Computed values

Compound; Space group; System; Theory; Remark; Formation energy [eV]
GaMg₁₄Sn; Amm2; Hᵢ× defect, 32 atoms per supercell, pure elements as reference; DFT (r2SCAN); -; 0.34
Hf₃S₂Se₆Ta; P2/m; Se_S× defect, 36 atoms per supercell, pure elements as reference; rVV10; -; 0.62
Zr5N5O2; C2/m; neutral N vacancy (4-fold site), 36-atom cell, from the pure elements; DFT-PBEsol; -; 3.31
β-technetium trichloride; -; v_Cl× defect (site 2 of 2), Cl-rich environment, 32 atoms per supercell; PET-OMAD-S (machine-learned potential); doubtful: it includes the strain energy of another functional's geometry; 2.75
AlCr₃Hf₂; R3̄m; Al_Hf× defect, 24 atoms per supercell, pure elements as reference; SCAN; doubtful: it includes the strain energy of another functional's geometry; 0.41
MnPt₂Ta; P4/mmm; Pt_Mn× defect, 32 atoms per supercell, pure elements as reference; SevenNet-0 (machine-learned potential); doubtful: it relaxed to a cell whose proportions differ from the given one's by over 8%; -0.76
Lu₅Rh₃; P6₃/mcm; v_Lu× defect (3-fold site), Rh-rich environment, 32 atoms per supercell; MACE-MPA-0 (machine-learned potential); -; 1.19
YbHg; Pm-3m; neutral Hg interstitial, 32-atom cell, Yb-rich; DFT-PBEsol; -; 3.41